First-principles data

r²SCAN+U gives NiWO4 (space group P2/c) an oxygen evolution overpotential η of 1.03 V, a reaction Gibbs energy ΔG of the OH-to-O step of 2.26 eV, an OH adsorption free energy of 2.11 eV and an absolute deviation of ΔG_O − ΔG_OH from 1.6 eV of 0.66 eV.
hybrid DFT (HSE06) gives triclinic Zr5Y2O13 (space group P-1) a calculated electronic band gap of 5.57 eV.
r²SCAN+U, scaled to measurement predicts that tetragonal Be4MgO5 (space group I-4) has a Mn²⁺ emission energy (r2SCAN+U) of 2.31 eV.
DFT (r2SCAN) predicts that SrLa2O3S (space group R3m) has a magnetization M of 0.00 μB per atom.
DFT (r2SCAN) gives rhombohedral Ir3Cu3S8 (space group R-3m) a magnetization M of 0.00 μB per atom.
r²SCAN+rVV10 predicts that the (0001) surface of trigonal Sc2AgKO4 (space group P-3m1) has a surface energy σ of 1.03 J/m^2.
DFT (r2SCAN) predicts that trigonal NbTiC (space group P3m1) has an E_form of -0.63 eV atom⁻¹.
Measurements on RuSi (phase not stated) find a formation enthalpy of -84.5 kJ/mol (298 K). r²SCAN+rVV10 gives FeSi-type RuSi (space group P2_13) an E_form of -0.67 eV atom⁻¹.
r²SCAN+U gives monoclinic Sn7TiPaCr8As7O48 (space group C2) a K_0 of 221 GPa.
DFT (r2SCAN) predicts that rhombohedral Zr16Cu15N16S16 (space group R3m) has a magnetization M of 0.00 μB per atom.
r²SCAN+rVV10 gives tetragonal W2BiO7 (space group I4/mmm) an E_form of -1.97 eV atom⁻¹.
DFT (r2SCAN) predicts that the (30-32) surface of trigonal CdSb2O6 (space group P321) has an IP of 6.89 eV.
DFT (r2SCAN) predicts that the (0001) surface of trigonal Zr5N6 (space group P-3m1) (remark: on (0001), with the saddle 0.02 eV below the gas) has a dissociative adsorption barrier of gas-phase H2O (r2SCAN) of 0.00 eV.
DFT (r2SCAN) gives triclinic Ta9Zr4C11 (space group P-1) an atomic volume of 12.5 A^3/atom.
DFT (r2SCAN) gives orthorhombic CuLaBaSe3 (space group Pnma) a magnetization M of 0.00 μB per atom.
DFT (PBEsol) gives K3Na3Sb2O8 (space group P2) a K_0 of 64 GPa.